Calculated properties

formula  case  theory  remark  result
bond-breaking step CH3CH2OH* → CH3CH2O* + hydrogen adatom on rhodium (111) with a preadsorbed CH2CHCH2 density of 3.0 nm⁻²  1.01 nm² surface supercell  harmonic transition-state theory on rev-vdW-DF2  this method missed its lab check on clean surfaces' barriers  log10 k_f(200 °C) in s⁻¹ 7.0; log10 k_f(300 °C) in s⁻¹ 7.9; log10 k_f(400 °C) in s⁻¹ 8.5; base-10 logarithm of the per-site reverse rate constant in s⁻¹ at 300 °C and unit coverages 6.7
reaction Cu(hfac)* → Cu(CF3C(O)CC(CF3)O)* + H* on Al/Cu-terminated θ-CuAl2(101)  hfac: hexafluoroacetylacetonate  harmonic transition-state theory on rev-vdW-DF2  this method missed its lab check on barriers; the barrier may be too low, as DFT didn't follow the whole path  log10 k_f(200 °C) in s⁻¹ -4.4; log10 k_f(300 °C) in s⁻¹ -1.3; log10 k_f(400 °C) in s⁻¹ 1.0; base-10 logarithm of the per-site reverse rate constant in s⁻¹ at 300 °C and unit coverages 2.1
reaction Ir(acac)(CO)2* + H* → Ir(CO)2* + Hacac* on Ir(100)  Hacac: acetylacetone (enol), acac: acetylacetonate  harmonic transition-state theory on r2SCAN+rVV10//rev-vdW-DF2  the same calculation in rev-vdW-DF2 missed its lab check on barriers; the saddle is only one stage's, and another may be higher; DFT didn't follow the whole path  log₁₀(k_1/s⁻¹), forward step, per site with θ = 1 for each adsorbed reactant, T = 200 °C 2.5; log₁₀(k_1/s⁻¹), forward step, per site with θ = 1 for each adsorbed reactant, T = 300 °C 4.4; log₁₀(k_1/s⁻¹), forward step, per site with θ = 1 for each adsorbed reactant, T = 400 °C 5.8; base-10 logarithm of the per-site reverse rate constant in s⁻¹ at 300 °C and unit coverages 1.8
reaction Mo((CH3)3CN)2Cl2* → Mo((CH3)3CN)Cl2* + (CH3)3CN* on Mo(110) precovered with 9.1 CO per nm²  1.75 nm² surface supercell  harmonic transition-state theory on r2SCAN+rVV10//rev-vdW-DF2  the same calculation in rev-vdW-DF2 missed its lab check on clean surfaces' barriers; the surface itself rearranges; the layer rearranges into a higher form than its reference, and a lower one may exist; it may split as it lands; a ligand has nearly left the adsorbed molecule; the barrier may be far too high, as the path may not begin at the reactant's lowest pose; only an estimate, as no saddle converged; may be too fast, as any rise to the separated fragments isn't counted  log10 k_f(200 °C) in s⁻¹ -6.4; log10 k_f(300 °C) in s⁻¹ -2.7; log10 k_f(400 °C) in s⁻¹ -0.2
reaction Ru(C2H5)Cp(CO)2* → RuCp(CO)2* + C2H5* on Ru(10-15) precovered with 8.9 NH per nm²  1.69 nm² surface supercell  harmonic transition-state theory on RPBE//rev-vdW-DF2  may be too fast, as any rise to the separated fragments isn't counted; the reactant is unbound in this method, so this means little  log10 k_f(200 °C) in s⁻¹ -5.7; log10 k_f(300 °C) in s⁻¹ -2.4; log10 k_f(400 °C) in s⁻¹ -0.1
cyclo[CH2CH2CH2CH2CH](ads) → cyclo[CH2CH2CH2CHCH](ads) + H(ads) over Al-terminated NiAl (100)  -  harmonic transition-state theory on rev-vdW-DF2  this method missed its lab check on barriers  log10 k_f(200 °C) in s⁻¹ 4.4; log10 k_f(300 °C) in s⁻¹ 5.9; log10 k_f(400 °C) in s⁻¹ 7.0; base-10 logarithm of the per-site reverse rate constant in s⁻¹ at 300 °C and unit coverages 1.1
the reaction AlH(N(CH3)3)* → Al(N(CH3)3)* + H* on Al/Ru-terminated RuAl(110)  -  harmonic transition-state theory on optB88-vdW//rev-vdW-DF2  the same calculation in rev-vdW-DF2 missed its lab check on barriers  log10 k_f(200 °C) in s⁻¹ 12.7; log10 k_f(300 °C) in s⁻¹ 12.8; log10 k_f(400 °C) in s⁻¹ 12.9; base-10 logarithm of the per-site reverse rate constant in s⁻¹ at 300 °C and unit coverages 13.1
reaction cyclo[CCHCHCHCH]* → CHCHCHCHC* on Al/Cu-terminated η2-CuAl(001) (axes b < c < a)  -  harmonic transition-state theory on RPBE//rev-vdW-DF2  -  log10 k_f(200 °C) in s⁻¹ -14.5; log10 k_f(300 °C) in s⁻¹ -9.7; log10 k_f(400 °C) in s⁻¹ -6.4; 300 °C reverse rate constant, log10(k/s⁻¹) -2.3
reaction NiCl2* + H* → NiCl* + HCl* on Ni/Si-terminated NiSi(111) precovered with 2.6 H per nm²  1.16 nm² surface supercell  harmonic transition-state theory on r2SCAN+rVV10//rev-vdW-DF2  the same calculation in rev-vdW-DF2 missed its lab check on clean surfaces' barriers; the layer rearranges into a higher form than its reference, and a lower one may exist; it may split as it lands; the barrier may be too low, as DFT didn't follow the whole path  log₁₀(k_1/s⁻¹), forward step, per site with θ = 1 for each adsorbed reactant, T = 200 °C 0.0; log₁₀(k_1/s⁻¹), forward step, per site with θ = 1 for each adsorbed reactant, T = 300 °C 2.4; log₁₀(k_1/s⁻¹), forward step, per site with θ = 1 for each adsorbed reactant, T = 400 °C 4.1
CH2CH(a) → C2H2(a) + H(a) on CoSi2(110)-Co/Si  -  harmonic transition-state theory on optB88-vdW//rev-vdW-DF2  the same calculation in rev-vdW-DF2 missed its lab check on barriers  log10 k_f(200 °C) in s⁻¹ 5.3; log10 k_f(300 °C) in s⁻¹ 6.6; log10 k_f(400 °C) in s⁻¹ 7.5; base-10 logarithm of the per-site reverse rate constant in s⁻¹ at 300 °C and unit coverages 7.6